[DFT (r2SCAN)] PrAcAl2O6 (Fm-3m): bulk modulus B = 209 GPa